Simulation summary

r2SCAN+U run on Mg2VWO6 in #1 (remark: without LO-TO splitting) finished: highest zone-center phonon frequency = 764 cm-1
r2SCAN run on CsK2CoO2 in #139 (remark: without LO-TO splitting) finished: highest zone-center phonon frequency = 709 cm-1
r2SCAN+rVV10 run on Cu2RuO5 in #99 (remark: without LO-TO splitting) finished: highest zone-center phonon frequency = 1003 cm-1
r2SCAN run on BaNb4O6 in P4/mmm (remark: without LO-TO splitting) finished: highest zone-center phonon frequency = 561 cm-1